DFT (PBEsol) run on Cs2Rb2KCuSb2 [R-3m], -1% biaxial strain in the (10-10) plane finished: electron effective mass = 0.19 m_e